{"formula": "dissociation of adsorbed Al(N(CH3)2)(ethylcyclopentadienyl) into adsorbed Al(ethylcyclopentadienyl) and adsorbed N(CH3)2 on the Al/Ir-terminated (110) surface of IrAl", "xc": "harmonic transition-state theory on r2SCAN+rVV10//rev-vdW-DF2", "remark": "the same calculation in rev-vdW-DF2 missed its lab check on barriers; an adsorbate's ring lies on the surface, and has nearly left its metal; the barrier may be far too high, as the path may not begin at the reactant's lowest pose", "log10 of the forward rate constant in s⁻¹ (200 °C)": -0.7, "log10 of the forward rate constant in s⁻¹ (300 °C)": 1.7, "log10 of the forward rate constant in s⁻¹ (400 °C)": 3.4}
{"formula": "monoclinic HfO2", "sg": "P21/c", "case": "Ta on Hf's site next to Y on Hf's site, charge +1, spin 1/2, about C1 symmetry, nucleus: O with 2 Hf at 2.14 to 2.15 Å and 1 Y at 2.37 Å, with the most spin", "xc": "DD-PBE0 on HSE06 geometries", "isotropic ¹⁷O hyperfine coupling a [MHz]": -41.5, "axial ¹⁷O hyperfine coupling b (A∥ = a + 2b) [MHz]": -116, "quadrupole coupling eQVzz/h of ¹⁷O [MHz]": -13.9, "net spin on the atom (in its Voronoi cell) [electrons]": 0.775}
{"formula": "SiO2/Si3N4 interface", "case": "added O atom (bonded to 2 Si at 1.60 to 1.62 Å with an angle of 125°; 0.7 Å into the amorphous SiO2 from the interface) at a Si dangling bond (backed by two N and one O) with added O (charge -1; 0.1 Å into the amorphous Si3N4 from the interface) in a stack", "xc": "PBEsol ΔSCF on HSE06 geometries", "remark": "atoms' shifts narrowly missed their lab check; one small model of the interface; a lower structure may be missing", "core-level O 1s binding-energy shift (relative to the mean line inside the amorphous SiO2 without the defect) [eV]": -0.82, "initial-state part of the O 1s shift (relative to the mean line inside the amorphous SiO2 without the defect) [eV]": -0.54, "final-state (screening) part of the O 1s shift (relative to the mean line inside the amorphous SiO2 without the defect) [eV]": -0.28}
{"formula": "β-Si3N4(0001) with 6.0 Si-H and 6.0 NH per nm²", "case": "etch step (*N)2(*NH)SiH + HF(g) + HF(g) → (*N)(*NH)SiHF + *NH + HF(g) (HF breaking the Si-N back bond (to *N), with a second HF as the proton's relay), 1.50 nm² cell", "xc": "HSE06-D3(BJ)//r2SCAN+rVV10 with a ωB97M-V cluster correction", "remark": "r2SCAN+rVV10 missed its lab check on barriers", "activation barrier (from the adsorbed state) [eV]": 0.85, "transition-state energy (relative to the separated reactants) [eV]": -0.05, "reverse barrier (from the adsorbed products) [eV]": 0.30}
{"formula": "the gas-phase dissociative ionization e⁻ + Sn(NMe2)3 → Sn(NMe2)2 + NMe2⁺ (rearranged) + 2 e⁻", "xc": "B2GP-PLYP-D3(BJ)//ωB97X-D3(BJ)", "remark": "not checked against measurements", "thermochemical threshold energy at 0 K [eV]": 6.51}
{"formula": "the reaction Ir(CH2CHCHCH2)(Cp)* → Ir(CH2CHCCH2)(Cp)* + H* on Ir(111) precovered with 1.9 (Cp) per nm²", "case": "1.61 nm² cell", "xc": "optB88-vdW//rev-vdW-DF2", "remark": "the same calculation in rev-vdW-DF2 missed its lab check on clean surfaces' barriers; the layer has a lower arrangement that the search missed; it binds differently on the clean surface", "energy of the transition state less that on the clean surface, both relative to the gas [eV]": 0.07}
{"formula": "gaseous NbF5(thf)", "case": "name: pentafluoro(tetrahydrofuran)niobium", "xc": "ωB97M-V//ωB97X-D3(BJ)", "Nb 4d share of the extra electron's orbital in the relaxed anion [%]": 71, "F 2p share of the extra electron's orbital in the relaxed anion [%]": 20, "share of the extra electron's orbital in the relaxed anion that lies outside the free atoms' occupied shells [%]": 9, "root-mean-square radius of the extra electron's orbital in the relaxed anion [Å]": 1.3}
{"formula": "α-aluminum(III) oxide", "sg": "R-3c, no. 167", "case": "Ni_i, charge +1, spin 1/2, about Ci symmetry, nucleus: Al with 6 O at 1.83 to 1.99 Å, 3.7 Å from the atom with the most spin, mean of 2 alike", "xc": "HSE06", "remark": "the isotropic part lacks core polarization", "isotropic ²⁷Al hyperfine coupling a [MHz]": -1.35, "axial ²⁷Al hyperfine coupling b (A∥ = a + 2b) [MHz]": 0.35}
{"formula": "low quartz (silicon(IV) oxide)", "case": "(V_O–V_O) defect complex, net spin moment: 0 μB for charge +2, 1 μB for charge +1", "xc": "HISS", "remark": "one charge is never the lowest (negative U); an unsure charge correction; other motions may carry the capture; the carrier changes its orbital on the way; such barriers missed their lab check, and real ones can be far lower", "Marcus capture barrier (electron capture at charge +2) [eV]": 1.20}
{"formula": "gaseous Ni(C2Me2)(CO)2", "case": "name: (2-butyne)dicarbonylnickel", "xc": "binary-encounter-Bethe (BEB) theory on G0W0 levels//ωB97X-D3(BJ)", "remark": "not checked against measurements", "electron-impact ionization rate coefficient (Maxwellian electrons, kT = 2 eV) [m³/s]": 6.8e-16, "electron-impact ionization rate coefficient (Maxwellian electrons, kT = 3 eV) [m³/s]": 4.3e-15, "electron-impact ionization rate coefficient (Maxwellian electrons, kT = 5 eV) [m³/s]": 2.5e-14, "electron-impact ionization rate coefficient (Maxwellian electrons, kT = 10 eV) [m³/s]": 1.3e-13}
{"formula": "CH2OH* → CHOH* + H* over the clean Al-terminated D023-ZrAl3(110) surface", "xc": "RPBE//rev-vdW-DF2", "activation barrier from the adsorbed reactant [eV]": 1.64}
{"formula": "diamond cubic elemental silicon", "case": "(Bi_Si–C_i) defect complex, net spin moment: 1 μB for charge 0, 0 μB for charge -1", "xc": "HISS", "mass-weighted displacement ΔQ between the charge states (0/-1) [amu^½ Å]": 1.04, "largest displacement of an atom between the charge states (0/-1) [Å]": 0.10}
{"formula": "zircon-type hafnium(IV) silicate", "case": "(P_Si–Si_Hf) defect complex, charge 0, spin 1/2, about C1 symmetry, nucleus: Si with 3 O at 1.75 to 1.78 Å, part of the defect and with the most spin", "xc": "PBEsol on HSE06 geometries", "net spin on the atom (in its Voronoi cell) [electrons]": 0.572}
{"formula": "mercury-doped InP (F-43m) with a dopant concentration of 3.1×10²⁰ atoms/cm³ (1.56% of the indium replaced)", "case": "neutral dopants in a periodic supercell, lattice constants fixed at the undoped r2SCAN+rVV10 values, without SOC", "xc": "r2SCAN", "remark": "not checked against measurements", "Fermi level below the valence band edge (undoped host with as many holes in rigid bands) [eV]": 0.112, "density of states at the Fermi level (undoped host with as many holes in rigid bands) [per eV per cm³]": 4.2e+21}
{"formula": "sphalerite zinc telluride", "case": "(Cl_Te–V_Zn) defect complex, charge -1, C3v symmetry, atom: the defect's Cl, with 3 Zn as neighbours", "xc": "r2SCAN", "on-site force constant (stiffest axis, with all other atoms held) [eV/Å²]": 2.41, "on-site force constant (middle axis, with all other atoms held) [eV/Å²]": 2.35, "on-site force constant (softest axis, with all other atoms held) [eV/Å²]": 1.75}
{"formula": "gaseous Al(C5Me5)Me2", "case": "name: dimethyl(pentamethylcyclopentadienyl)aluminium", "xc": "binary-encounter-Bethe (BEB) theory on G0W0 levels//ωB97X-D3(BJ)", "remark": "not checked against measurements", "electron-impact ionization rate coefficient (Maxwellian electrons, kT = 2 eV) [m³/s]": 1.5e-15, "electron-impact ionization rate coefficient (Maxwellian electrons, kT = 3 eV) [m³/s]": 9.6e-15, "electron-impact ionization rate coefficient (Maxwellian electrons, kT = 5 eV) [m³/s]": 5.6e-14, "electron-impact ionization rate coefficient (Maxwellian electrons, kT = 10 eV) [m³/s]": 2.7e-13}
{"formula": "amorphous phase of GeSe2", "case": "reaction Se-Se + CH3OH → Se-OCH3 + H-Se of one molecule with one Se-Se bond, at one 2.38 Å bond picked for a low transition state, with the attacked Se bonded to 1 Ge and 1 Se, and the leaving Se to 1 Ge and 1 Se at an angle of 96° to the bond, in the product", "xc": "r2SCAN+rVV10", "remark": "a learned potential made the glass", "Bader charge of the attacked Se [e]": 0.23, "Bader charge of the leaving Se [e]": -0.16, "Bader charge of the molecule's O [e]": -1.01, "Bader charge of the transferred H [e]": -0.09}
{"formula": "reaction Ni(dmap)2(g) + 5/3 Al(CH3)3(g) → NiAl(s) + 2/3 AlH2(dmap)(g) + 4/3 CH3N(CH3)CH2C(CH3)O(g) + 5 CH3(g)", "case": "dmap: 1-dimethylamino-2-propoxide", "xc": "ωB97M-V with measured sublimation enthalpies and rev-vdW-DF2's formation energy of the solid", "remark": "this method missed its lab check", "reaction enthalpy at 298 K [eV]": 7.01}
{"formula": "pristine (111) facet of Pt", "case": "ordered monolayer of the phosphonic acid C18H39O3P (R-PO(OH)2 → RPO3* + H2, R = octadecyl)", "xc": "optB88-vdW on rev-vdW-DF2 geometries", "remark": "this kind of calculation missed its lab check", "packing density with the lowest energy per molecule (out of 3.75, 4.28 and 5) [molecules/nm²]": 4.28}
{"formula": "HfF4(100) surface", "case": "reaction Hf* + 4 F* + 2 H2O(g) → Hf vacancy + HfF2(OH)2(g) + 2 HF(g) at a top Hf atom (originally bonded to 6 F), lateral cell area of 1.52 nm²", "xc": "HSE06-D3(BJ)//r2SCAN+rVV10", "remark": "r2SCAN+rVV10 missed its lab check on which materials etch", "overall reaction energy per atom removed [eV]": 4.18}
{"formula": "CH3CH2I* dissociation to CH2CH2I* + H* at the (0001) surface of cobalt", "xc": "r2SCAN+rVV10//rev-vdW-DF2", "remark": "the same calculation in rev-vdW-DF2 missed its lab check; the path may rise further; only an estimate, as no saddle converged; a reactant or product has no intact minimum; further bonds break past the saddle", "activation barrier from the adsorbed reactant [eV]": 0.28, "energy of the transition state relative to the gas-phase reactant [eV]": -0.92}
{"formula": "WO2(OH)-OWO2OH cluster model of WO3 at the second transition state of W–O cleavage by F⁻(aq)", "case": "no further explicit waters, etchant at 1 mol/L, a path on which the metal first binds the new group; at this point: W-O breaks and H transfer", "xc": "B3LYP-D4/C-PCM", "W-O distance (bond to the leaving group) [Å]": 2.669, "magnitude of the imaginary frequency [cm-1]": 826}
{"formula": "dissociation of adsorbed cyclo[C(CH2CH3)(SiI3)CHCHCHCH] into cyclo[C(CH2CH3)(SiI2)CHCHCHCH]* and I* on Co/Si-terminated CoSi2(110)", "xc": "rev-vdW-DF2", "remark": "not checked against measurements", "reaction energy (each species adsorbed separately) [eV]": -1.95}
{"formula": "NH2NH adsorbed on Mo(321) precovered with 1.2 C6H6 per nm²", "case": "1.67 nm² cell", "xc": "r2SCAN+rVV10//rev-vdW-DF2", "remark": "the same calculation in rev-vdW-DF2 missed its lab check on clean surfaces; the clean surface's cell may differ in width", "change in adsorption energy from the clean surface (positive if weaker) [eV]": 0.14}
{"formula": "short-circuited NbN(111)/Al0.86Sc0.14N(0001)/NbN(111) capacitor with a wurtzite film and Nb-terminated electrodes", "case": "8 cation layers, ordered alloy whose minority cations form zigzag chains, rocksalt NbN pseudomorphic to the film, single ferroelectric domain, abrupt junctions", "xc": "LDA on r2SCAN+rVV10 geometries", "remark": "the same calculation in HSE06 missed its lab check", "electron barrier (interface that the polarization points away from) [eV]": 0.85, "electron barrier (interface that the polarization points toward) [eV]": 1.74, "hole barrier (interface that the polarization points away from) [eV]": 2.55, "hole barrier (interface that the polarization points toward) [eV]": 1.66}
{"formula": "amorphous Ga-Zn-O with Ga:Zn = 1:5", "case": "O atom (bonded to 2 Ga and 1 Zn; 2.51 Å from the defect) at an O vacancy holding one H (charge -1; as H on metal; the missing O was bonded to 1 Ga and 3 Zn; nearest metals Ga at 1.6 Å, Zn at 1.8 Å, Zn at 2.1 Å, Zn at 2.7 Å and Ga at 3.2 Å)", "xc": "HSE06 on r2SCAN geometries", "remark": "such values missed their lab check; a learned potential made the glass; metals trap two of the electrons, and in HSE06 such forms are almost never as stable as charge +1", "quadrupole coupling C_Q of ¹⁷O [MHz]": 5.22}
{"formula": "amorphous indium gallium zinc oxide with an atomic ratio of In:Ga:Zn = 3:2:1", "case": "Ga atom (bonded to 4 O; 3.30 Å from the defect) at interstitial H (charge -1; as H on metal; nearest metals Ga at 1.7 Å, In at 2.1 Å, In at 2.1 Å, In at 2.9 Å and Ga at 3.2 Å)", "xc": "LAK on r2SCAN geometries", "remark": "such values missed their lab check; a learned potential made the glass; usually not the lowest form at this charge", "quadrupole coupling C_Q of ⁷¹Ga [MHz]": 18.0}
{"formula": "adsorbed Ag monomer on Au(111) stretched biaxially by 1.5%", "xc": "transition-state theory on r2SCAN+rVV10", "remark": "not checked against measurements; only a scale, as the barrier is under 3 kT", "rate per path of hopping in the easiest direction (100 °C) [s⁻¹]": 9.7e+10, "rate per path of hopping in the easiest direction (250 °C) [s⁻¹]": 2.2e+11, "rate per path of hopping in the easiest direction (400 °C) [s⁻¹]": 3.5e+11}
{"formula": "Zn/Ti co-substituted wurtzite AlN with cation-site fractions of 16.7% Zn and 16.7% Ti", "case": "Al32Zn8Ti8N48 SQS (one configuration), (0001) film strained biaxially by +3%, homogeneous +P to -P or reverse switching through the layered hexagonal structure", "xc": "r2SCAN+rVV10", "remark": "not checked against measurements", "switching barrier [meV per formula unit]": 142.1, "energy of the reversed state relative to the start, with the dopants left in place [meV per formula unit]": -2.5, "spontaneous polarization (half the charge switched along c) [μC/cm²]": 113.0}
{"formula": "Br:CdSe in the wurtzite (P6₃mc) structure at [Br] = 2.4×10²⁰ cm⁻³, i.e. 1.39% of the Se sites", "case": "periodically arranged neutral dopants, cell fixed to the undoped r2SCAN+rVV10 one", "xc": "r2SCAN", "remark": "not checked against measurements", "mean linear lattice strain if the cell were freed [%]": 0.141, "lattice strain along c if the cell were freed [%]": 0.184, "lattice strain perpendicular to c if the cell were freed [%]": 0.120, "linear lattice strain per dopant density [Å³]": 5.78, "theoretical change in the band gap from the dopants' lattice strain alone [eV]": -0.011}
{"formula": "amorphous In-Ga-O with In:Ga = 1:5", "case": "O atom (bonded to 3 Ga; 3.24 Å from the defect) at interstitial H (charge -1; as a hydroxyl; nearest metals Ga at 2.6 Å, Ga at 2.6 Å, Ga at 2.8 Å, Ga at 2.8 Å and In at 3.0 Å)", "xc": "HSE06 on r2SCAN geometries", "remark": "such values missed their lab check; a learned potential made the glass; the structure isn't a minimum in HSE06; metals trap two of the electrons, and in HSE06 such forms are almost never as stable as charge +1; includes a lasting rearrangement of the glass; the sign means little, as η is near 1", "quadrupole coupling C_Q of ¹⁷O [MHz]": 4.02}
{"formula": "SiH4 adsorbed on Si-terminated C54-TiSi2(111) precovered with 10.3 Cl per nm²", "case": "1.36 nm² cell", "xc": "optB88-vdW//rev-vdW-DF2", "remark": "the same calculation in rev-vdW-DF2 missed its lab check on clean surfaces; the surface itself rearranges; the layer rearranges into a lower form than its reference; a pose with a barely broken bond is lower; an adsorbed state may be short-lived; the layer has a lower arrangement that the search missed; may include a further rebuilding of the surface", "change in adsorption energy from the clean surface (positive if weaker) [eV]": -0.04}